compound, space group, system, functional, remark, result
Ni3Pd, "P4/mmm, tetragonal", -, GGA-PBEsol, -, longitudinal speed of sound in a polycrystal 5.746 km/s; transverse speed of sound in a polycrystal 2.962 km/s; elastic Debye temperature 437.3 K
GaLa2Pd, "P4/mmm, tetragonal", -, TASK, -, mean Fermi velocity 4.895 10⁵ m/s
ordered Cd0.5Hg0.5S0.625Te0.375, "Pm, monoclinic", "neutral S vacancy defect (VS) (site 4 of 5), pure-element reservoirs, 32-atom supercell", HSE, doubtful: it includes the strain energy of another functional's geometry, defect formation energy 1.19 eV
AgAl4Ge2La, "R-3m, rhombohedral", -, LDA, doubtful: it includes the strain energy of another functional's geometry, energy of formation -0.34 eV/atom
AuCsS, "Cmcm, orthorhombic", "Sb substitutional on S (SbS), site fraction 1/8", HSE, -, lattice constant a 7.180 Å; lattice constant b 8.636 Å; lattice constant c 7.093 Å; mean distance from the doped site to its 2 nearest neighbours 2.579 Å; change in volume per atom 3.480 %
Br4I2Rb2Ti, "C2/m, monoclinic", "(0 1 0)-oriented surface, 15.0 Å thin film", MS0, -, ionization energy 6.35 eV
V15Rh, Pm-3m, "W substituting for V (site 4 of 4), 1 in 30", r²SCAN, -, density of states within about 0.4 eV of the Fermi level 1.337 states/eV per atom
ordered FeGa0.2Al0.8, "P4/mmm, tetragonal", "(1 1 0)-oriented surface, 8.1 Å thin film", HISS, -, density of states within about 0.2 eV of the Fermi level 0.162 states/eV per atom; spin polarisation near the Fermi level 13.20 %; largest spin moment on one atom 2.935 μB
ordered MgSe0.8Te0.2, "I-4m2, tetragonal", "(1 0 0)-oriented surface, 4.3 Å thin film", MS0, doubtful: it includes the strain energy of another functional's geometry, surface energy 0.42 J/m2
In2MnS6Zr2, "C2/m, monoclinic", "(0 1 0)-oriented surface, 5.4 Å thin film", AM05, not the ground state, theoretical band gap 0.00 eV
FeCo3Ge, Cmcm, "(110) surface, 7.6 Å film", r²SCAN, -, density of states within about 0.2 eV of the Fermi level 0.543 states/eV per atom; spin polarisation near the Fermi level -39.13 %; largest spin moment on one atom 3.204 μB
ordered Mg0.5Hg0.5S, "Pmc2_1, orthorhombic", "(1 1 0)-oriented surface, 10.6 Å thin film", HSEsol, doubtful: it includes the strain energy of another functional's geometry, surface energy 0.40 J/m2
Co4Ni2Pd, "Cm, monoclinic", -, PET-OMat-S (machine-learned potential), -, volume 11.6 Å³/atom
As2Mg2Pd3, "C2/m, monoclinic", "neutral Pd-on-Mg antisite (PdMg), pure-element reservoirs, 28-atom supercell", r²SCAN, -, defect formation energy 0.91 eV
Al2SiTe, "I-42d, tetragonal", -, PET-OMAD-S (machine-learned potential), -, elastic constant C44 34.29 GPa; Poisson's ratio (Hill average) 0.289; longitudinal speed of sound in a polycrystal 5.163 km/s; transverse speed of sound in a polycrystal 2.814 km/s; elastic Debye temperature 315.0 K
Hf2PtSe4Te2, -, "neutral Pt-on-Se antisite (PtSe) (site 3 of 4) in a sheet, pure-element reservoirs, 27-atom supercell", HSE, -, defect formation energy 1.60 eV